First-principles data

r2SCAN+U predicts that Cs2NpI5Br (I4mm) has an energy above the ground-state hull of 3 meV per atom and a volumetric mass density of 4.77 g/cc.
r2SCAN+rVV10 predicts that SrTe2 (Pnma) has a K/G of 1.60, a longitudinal acoustic velocity of 3.58 km s⁻¹, a transverse sound velocity of 2.09 km s⁻¹, a mean acoustic wave velocity of 2.32 km s⁻¹, a Debye temperature θD of 215 K and a lower limit of lattice thermal conductivity of 0.42 W/(m K).
r2SCAN+rVV10 gives InHfS2 (P3m1) a dip position in the reflection spectrum of 550 nm and a reflectance at the dip of 21 %.
r2SCAN+rVV10 shifted to the HSE06 gap predicts that Cs2LiBiBr6 (Fm-3m) has a static refractive index n(0) of 1.99, an ε_inf of 3.96, an optical constant n at 589 nm of 2.08, a νd of 16, a photon energy at which the direct absorption coefficient reaches 1 μm⁻¹ of 4.12 eV and a computed absorption onset energy minus bandgap of 0.43 eV.
r2SCAN+U predicts that Sn2MoO6 (P42/mnm) has a number of electrons in occupied 2p states per O atom of 5.0 and an occupied O 2p band centre relative to the VBM of -3.88 eV.
r2SCAN gives RaNH (I4mm) a ΔEf of -0.60 eV/atom.
r2SCAN+U gives Ca2MnO3 (P-3m1) an elastic tensor component C11 of 225 GPa, an elastic tensor component C12 of 90.4 GPa, an elastic tensor component C13 of 75.5 GPa, an elastic tensor component C33 of 232 GPa, an elastic tensor component C44 of 69.8 GPa and an elastic tensor component C14 of -12.5 GPa.
r2SCAN+rVV10 gives NiGa2Te4 (P1) a partial DOS of Ni 3d states at EF per eV and Ni atom of 0.30, a partial DOS of Ga 4s states at EF per eV and Ga atom of 0.004, a partial DOS of Ga 4p states at EF per eV and Ga atom of 0.020, a partial DOS of Te 5s states at EF per eV and Te atom of 0.003 and a partial DOS of Te 5p states at EF per eV and Te atom of 0.075.